{"compound": "wurtzite gallium(III) nitride", "space_group": "P63mc, hexagonal", "system": "Si–Fe defect pair (SiGa–FeGa), charge +1, spin 5/2, about C1 symmetry, nucleus: Ga with 4 N at 1.93 to 2.01 Å, 3.15 Å from the atom with the most spin", "method": "DFT-HSE06", "quadrupole coupling eQVzz/h of ⁶⁹Ga [MHz]": 15.2, "field-gradient asymmetry η": 0.05, "net spin on the atom (in its Voronoi cell) [electrons]": 0.010, "net s spin on the atom (in its PAW sphere) [electrons]": 0.002, "net p spin on the atom (in its PAW sphere) [electrons]": 0.004, "net d spin on the atom (in its PAW sphere) [electrons]": 0.004}
{"compound": "β-Ga2O3", "space_group": "C2/m", "system": "Ag on Ga's site, charge -1, spin 1/2, on the Ga site with 6 O at a mean 2.00 Å, about C1 symmetry, nucleus: Ga with 6 O at 1.95 to 2.10 Å, 3.14 Å from the atom with the most spin", "method": "PBEsol on HSE06 geometries", "quadrupole coupling eQVzz/h of ⁶⁹Ga [MHz]": 13.8, "net spin on the atom (in its Voronoi cell) [electrons]": -0.001}
{"compound": "alpha-Al2O3", "space_group": "R-3c", "system": "Ga on Al's site next to Ga on Al's site, charge +1, spin 1/2, about C1 symmetry, nucleus: Ga with 5 O at 1.84 to 2.04 Å, part of the defect, 2.39 Å from the atom with the most spin", "method": "r2SCAN on HSE06 geometries", "quadrupole coupling eQVzz/h of ⁶⁹Ga [MHz]": 22.5, "net spin on the atom (in its Voronoi cell) [electrons]": 0.000}